Simulation summary

According to r²SCAN+DMFT at 600 K with no U on the anions, Nb2V4O9 (Pbcn) has an optical absorption edge of the insulator at α = 5 μm⁻¹ from dynamical mean-field theory of 1.8 eV, a DMFT solar absorptance of a 200 nm film of 47 %, an α(633 nm) from DMFT of 6.5 per μm, a DMFT reflectance at 633 nm of 21 % and a paramagnetic band gap in the DMFT optical calculation of 1.5 eV. According to PBEsol+DMFT at 600 K with no U on the anions, tetragonal FeBiO3 has an optical absorption edge of the insulator at α = 5 μm⁻¹ from dynamical mean-field theory of 2.6 eV, an α(633 nm) from DMFT of 0.9 per μm, a DMFT reflectance at 633 nm of 21 %, a paramagnetic band gap in the DMFT optical calculation of 0.7 eV and a DMFT solar absorptance of a 200 nm film of 23 %.